Simulation summary

hydroxylated m-ZrO2(-111), OH_br density = 4.5 nm⁻² (br = bridging), reaction O-H* + SiH2(NEt2)2 → O-SiH2(NEt2)* + HNEt2 (first ligand exchange), 1.33 nm² supercell
functional: rev-vdW-DF2//r2SCAN+rVV10
remark: r2SCAN+rVV10 missed its lab check on barriers; a higher saddle may lie on the way; the path ends above the lowest product, and the step's own rise may be far lower
max(Ej − Ei) over all states i and later states j of the reaction path, including the desorbed state: 1.10 eV

amorphous phase of In-Ga-Zn-O with 2:1:3 cation stoichiometry, O atom (bonded to 3 In and 1 Zn; 3.45 Å from the defect) at interstitial H (charge +1; as a hydroxyl; nearest metals In at 2.7 Å, In at 2.8 Å, Zn at 2.8 Å, Zn at 2.8 Å and Ga at 3.1 Å)
functional: LAK on r2SCAN geometries
remark: such values missed their lab check; a learned potential made the glass; includes a lasting rearrangement of the glass
¹⁷O quadrupolar coupling constant C_Q: -0.35 MHz

β-Ga2O3:V (C2/m) with [V] = 3.2×10²¹ cm⁻³ (8.33% of the Ga sites), neutral dopant in a periodic supercell, site coordinated by 6 O, undoped r2SCAN lattice parameters, without SOC
functional: HSE06 on r2SCAN geometries
remark: not checked against measurements; one dopant per cell can't show mixed charge states
host-band free-carrier density normalised to the dopant density: 0.00

cubic Y2O3 in Ia-3, Al on Y's site next to interstitial O, charge -2, C1 symmetry, atom: the defect's O, with 1 Al, 3 Y and 6 O as neighbours
functional: r2SCAN
ωE (stiffest axis, all other atoms clamped): 680 cm^-1
Einstein wavenumber along the intermediate principal axis (all other atoms fixed): 516 cm^-1
ν̃_E (softest axis, all other atoms fixed): 483 cm^-1

non-crystalline In-Zn oxide of metal composition In:Zn = 2:1, In atom (bonded to 6 O; to 5 O without the defect; 2.85 Å from the defect) at interstitial H (charge +1; as a hydroxyl; nearest metals In at 2.6 Å, In at 2.6 Å, In at 2.9 Å, In at 3.4 Å and In at 3.5 Å)
functional: HSE06 on r2SCAN geometries
remark: such values missed their lab check, which had only other elements; a learned potential made the glass
¹¹⁵In NQCC (C_Q): -279 MHz

non-crystalline In-Ga oxide of metal composition In:Ga = 2:1, Ga atom (bonded to 4 O; 3.32 Å from the defect) at an O vacancy holding one H (charge +1; as H on metal; the missing O was bonded to 2 In and 2 Ga; nearest metals In at 1.9 Å, Ga at 2.0 Å, In at 2.1 Å, Ga at 2.9 Å and Ga at 3.6 Å)
functional: HSE06 on r2SCAN geometries
remark: such values missed their lab check; a learned potential made the glass; includes a lasting rearrangement of the glass
C_Q(⁷¹Ga): 20.1 MHz

second transition state in the aqueous cleavage of the Si-Si bond of SiH(OH)2-SiH3 (a cluster model of silicon) by HF with H3O⁺, 3 further explicit waters, etchant at 1 mol/L, its parts already together, associative path; at this point: Si-Si breaks
functional: ωB97M-V/SMD//B3LYP-D4
Wiberg bond index (WBI) for the Si-Si bond to the departing group: 0.23
intrinsic atomic orbital partial charge on the central silicon atom: 1.66 e
charge of the departing Si atom in the intrinsic atomic orbital basis: -0.28 e

ferroelectric LiTaO3 in R3c, Ni on Ta's site
functional: HSE06
remark: less sure for a partly filled d or f shell; the host's gap is unsure; this method missed its lab check
transition level (1+/1−) above Ev: 1.53 eV
transition level (1+/1−) below Ec: 3.89 eV

amorphous InGaZnO4 with a surface OH density of 6.9 nm⁻², band of the Si-O stretch of O bonded to Ga and Si (mixed with the Si-O stretch of OH bonded to Si; one mode per cell) at the reacting site after the step O-Si(SiCl3)Cl2* + H2O → O-Si(SiCl3)Cl(OH)* + HCl (earlier: Si2Cl6 binds at O-H and loses Cl as HCl; SiCl3 = trichlorosilyl), 1.2 nm² surface cell
functional: PBEsol
remark: such values missed their lab check in r2SCAN+rVV10; one small patch, and a learned potential made the glass; another conformer than in r2SCAN+rVV10; the product may have lower forms
harmonic frequency ω: 1024 cm^-1

hydroxylated wurtzite ZnO(10-10) slab with surface densities of 3.0 terminal OH, 3.0 bridging OH and 3.0 H2O per nm², surface Zn atom (bonded to 3 O, and to Cl of the adsorbate; 1.6 Å below the adsorbate-free surface's top heavy atom) beside reacted MoO2Cl2 (split into ClHMoO3 (with OH from the slab, with no bond to the surface) and Cl (on Zn)), coverage = 0.75/nm2
functional: HSE06 ΔSCF on r2SCAN+rVV10 geometries
remark: its lab check passed, but had no case like this; its calibration, in a metal, may not carry over; other products may be lower
EB(Zn 2p3/2) (adsorbate-free surface E_vac = 0, calibrated to one experimental line): 1026.44 eV

bare GaN(10-10) surface, surface Ga atom (bonded to 3 N, and to Cl of the adsorbate; level with the adsorbate-free surface's top heavy atom; one of 2 alike) beside intact adsorbed ZrCl4, coverage = 1.01/nm2
functional: PBEsol ΔSCF on r2SCAN+rVV10 geometries
remark: its lab check passed, but had no case like this; its calibration, in a metal, may not carry over
EB(Ga 2p3/2) (adsorbate-free surface E_vac = 0, calibrated to one experimental line): 1121.83 eV

the reaction Cu(hfac)(cod)(g) + 1/2 [AlI3]2(g) + 10 H2(g) → CuAl(s) + cod(g) + CH3CCH(g) + C2H4(g) + 2 H2O(g) + 6 HF(g) + 3 HI(g), cod: 1,5-cyclooctadiene, hfac: hexafluoroacetylacetonate
functional: rev-vdW-DF2
remark: this method missed its lab check, putting depositions too far uphill
reaction energy (electronic): 0.20 eV
free energy change of the reaction at 200 °C, 1 bar of each gas: -1.78 eV
free energy change of the reaction at 300 °C, 1 bar of each gas: -2.39 eV
free energy change of the reaction at 400 °C, 1 bar of each gas: -2.98 eV

bare β-Si3N4(0001), Cl atom (bonded to Si, and to Si of the surface; Cl-Si 2.34 Å, Cl-surface Si 2.24 Å) of intact adsorbed SiHCl3, coverage 0.67 per nm²
functional: r2SCAN ΔSCF on r2SCAN+rVV10 geometries
remark: not checked against measurements; the surface is metastable, as it has a lower form; at best metastable, as a reacted form is lower
Cl 2p3/2 binding energy shift relative to Cl bonded to Si in gas-phase SiHCl3: -0.61 eV
Cl 2p3/2 BE shift, initial-state part (reference: Cl bonded to Si in gas-phase SiHCl3): 1.22 eV
final-state term of ΔBE(Cl 2p3/2) vs. gas-phase SiHCl3 (reference Cl bonded to Si): -1.83 eV

gaseous S(OH)(OEt), name: ethoxo(hydroxo)sulfur
functional: binary-encounter-Bethe (BEB) theory on G0W0 levels//ωB97X-D3(BJ)
remark: not checked against measurements
Maxwellian EII rate coefficient at kT_e = 2 eV: 3.3e-16 m³/s
Maxwellian EII rate coefficient at kT_e = 3 eV: 2.5e-15 m³/s
Maxwellian EII rate coefficient at kT_e = 5 eV: 1.6e-14 m³/s
Maxwellian EII rate coefficient at kT_e = 10 eV: 8.5e-14 m³/s

sinoite (Si2N2O), nearest-neighbor V_{O}–C_{N} pair, lowest-energy configuration for each charge state
functional: HSE06
remark: the supercell may bias an open shell's anisotropy; not checked against measurements
dE_f/dε for biaxial strain in the (001) plane, tension positive, q = 0: 168 meV/%
slope of defect formation energy vs. axial tensile strain, uniaxial stress in the [100] direction, q = 0: 148 meV/%

MoSi2 in I4/mmm, decohesion at a (001) layer of tungsten atoms substituting for molybdenum, C11b-type structure, W coverage 2.44 nm⁻² (1 per 4 in-plane primitive cells), neutral supercell, cut across a 1.33 Å interplanar gap, both faces Si-terminated
functional: RPBE on rescaled r2SCAN geometries
remark: not checked against measurements
change in relaxed cleavage energy per tungsten atom (energy of segregation from the crystal to the cleaved surface, negative means embrittlement): 0.13 eV
change in relaxed work of separation ΔW_sep/W_sep,0 relative to the pure crystal: 1.2 %
ideal work of separation to form two relaxed surfaces: 4.40 J m-2

baddeleyite-type HfO2, nearest-neighbor Ta_{Hf}–N_{O} pair, charge 0, on the O site with 4 Hf at 2.14 to 2.25 Å, atom: Hf with 6 O at 2.04 to 2.27 Å and 1 N at 2.17 Å, 2.2 Å from the defect
functional: PBEsol ΔSCF on r2SCAN geometries
remark: such values missed their lab check, which had only other elements; the frozen core may make Hf's shifts 10 to 20% too large
Hf 4f core-level shift (CLS) referenced to the ideal bulk crystal: -0.29 eV

diffusion of O in the plane of the coincidence interface of Cu(111) with Si-terminated 3C-SiC(111), coincidence-site match of 13:9 surface cells, θ = 13.9°, SiC strain -1.4%, -1.4%
functional: r2SCAN
remark: this method missed its lab check; an idealized interface
[-101] diffusion activation energy, migration plus any defect formation: 2.01 eV
[1-21] diffusion activation energy, migration plus any defect formation: 2.01 eV
minimum activation energy over directions, referenced to bulk diffusion: 1.42 eV
Ea,gb(min) − Ea,bulk + ΔE_seg: -1.25 eV

Mo(110), with half a layer of O in threefold hollows (2×1), N atom (in C8H21N2Si; bonded to H, C and Si; donating an H bond to O) of reacted SiH2(NHtBu)2 (split into C8H21N2Si (on O) and H (on Mo)), coverage 0.55 per nm²
functional: RPBE ΔSCF on r2SCAN+rVV10 geometries
remark: not checked against measurements; other products may be lower
core-level N 1s binding-energy shift (relative to N bonded to H, C and Si in gaseous SiH2(NHtBu)2, after adding the adsorbate-free surface's work function): 0.01 eV

clean p(2×2)-reconstructed Ge(100) surface with asymmetric dimers, gain peak (mostly the antisymmetric C-H stretch of CH3 bonded to N; the higher in wavenumber of 2 such) in the infrared difference spectrum (after less before, reacting groups only, field normal to the surface, 20 cm-1 line width) of the step Hf(NMe2)4 → Hf(NMe2)3* + NMe2*, 1.3 nm² surface cell
functional: r2SCAN+rVV10
remark: not checked against measurements; the product may have lower forms
increase in infrared intensity per cell (equivalent single line of the same height): 12 km/mol

intermediate 2 for water attack cleaving the Si–O bond of SiF3–OSiH3, a cluster model of SiO2, in aqueous solution, 4 further explicit waters, in pure water, associative path; at this point: adduct
functional: B3LYP-D4/C-PCM
internuclear distance of the scissile Si–O bond to the leaving group: 1.670 Å

TaB2 in P6/mmm, Sn migration by the vacancy mechanism, on Ta's site, paired with a vacancy of Ta
functional: r2SCAN
remark: not checked against measurements; the ideal crystal is unstable in this method; activation energies built on it missed their lab check
migration barrier within the (001) plane: 4.99 eV
upper bound on the migration barrier for three-dimensional diffusion: 7.90 eV
highest saddle-point energy for solute jumps, relative to the most stable solute–vacancy pair: 0.93 eV

ZrF4 in its bulk form in C2/c, etch reaction ZrF4(s) + 3 HNMe2(g) → ZrF(NMe2)3(g) + 3 HF(g)
functional: RPBE//r2SCAN+rVV10
remark: only r2SCAN+rVV10 has a lab check's verdict
overall ΔE per removed atom: 4.22 eV

oxidative addition Ru(CO)3(g) + GeH4(g) → RuH(GeH3)(CO)3(g)
functional: r2SCAN-D4//ωB97X-D3(BJ)
remark: the same calculation in ωB97M-V missed its lab check on activation energies
singlet TS enthalpy at 298 K with respect to the isolated reactants (step 2 of 2): -124.7 kJ/mol

gaseous In(EtCp)Me, name: (ethylcyclopentadienyl)(methyl)indium
functional: G0W0@ωB97X-D3(BJ)//ωB97X-D3(BJ)
remark: not checked against measurements
binding energy of occupied level 1, counted from the highest, with levels of like energy grouped: 6.5 eV
binding energy of occupied level 2, counted from the highest, with levels of like energy grouped: 8.1 eV
binding energy of occupied level 3, counted from the highest, with levels of like energy grouped: 8.3 eV
binding energy of occupied level 4, counted from the highest, with levels of like energy grouped: 8.7 eV
binding energy of occupied level 5, counted from the highest, with levels of like energy grouped: 10.0 eV
binding energy of occupied level 6, counted from the highest, with levels of like energy grouped: 10.8 eV

layered hexagonal (held flat) GaN with Mg on 4.17% of the cation sites and Ge on 4.17% of the cation sites, stress-free, one quasi-random Ga44Mg2Ge2N48 cell
functional: r2SCAN+rVV10
mean Ga charge state from Bader partitioning, positive for electron loss: 1.71 e
mean Mg charge state from Bader partitioning, positive for electron loss: 1.71 e
mean Ge charge state from Bader partitioning, positive for electron loss: 2.11 e
mean N charge state from Bader partitioning, positive for electron loss: -1.72 e

ordered Hf0.5Zr0.5O2 in Pc, W_{Hf} center, polar orthorhombic phase, Hf and Zr in alternate (001) planes, charge -2, spin 1, about C1 symmetry, nucleus: Hf with 7 O at 2.06 to 2.24 Å, 3.29 Å from the atom with the most spin
functional: r2SCAN on HSE06 geometries
remark: hardly checked against measurements for such a metal; this charge is never the stable one; the isotropic part lacks core polarization
isotropic hyperfine coupling constant of ¹⁷⁷Hf: 1.92 MHz
axial part (A∥ − A_iso)/2 of the ¹⁷⁷Hf hyperfine tensor: 0.37 MHz

clean m-WO3(001), etch step HCl(g) → Cl (on 1 W) + H (on 1 O) (HCl splitting its H-Cl bond, starting over W and O), 1.08 nm² supercell
functional: RPBE//r2SCAN+rVV10
remark: not checked against measurements
activation barrier relative to the adsorbed state: 0.15 eV

one calcium atom on free-standing monolayer 1H-MoSe2 with one molybdenum vacancy, adsorbed state, 80-atom supercell of the sheet
functional: r2SCAN+rVV10
highest occupied molecular orbital (HOMO) energy with respect to the vacuum on the atom's side of the sheet: -4.49 eV
ε_LUMO relative to E_vac on the atom's side: -4.12 eV

Bi3SbTe6 in R-3m, Si_{Te} center, ordered alloy, 3-fold Bi-coordinated 6c site, mean host bond length 3.07 Å
functional: r2SCAN+rVV10 with HSE06 band edges
remark: this method missed its lab check
lowest stable charge state: -2 e

shorted capacitor of polar (Pca21) Hf0.5Zr0.5O2 (001) on Ti-ended TiN(111) and under W(110), 8 cation planes thick, ordered alloy, rock-salt TiN and bcc W strained to fit the film, abrupt single-domain model, polarization counted from cubic fluorite
functional: r2SCAN+rVV10
remark: not checked against measurements; such voltages were far off in lab checks, mostly with the wrong sign
built-in potential difference at zero D field (electron SBH, top minus bottom): 0.99 V

gaseous Ir(C4H6), name: (butadiene)iridium
functional: G0W0@ωB97X-D3(BJ)//ωB97X-D3(BJ)
remark: not checked against measurements
binding energy of occupied level 19, counted from the highest, with levels of like energy grouped: 26.0 eV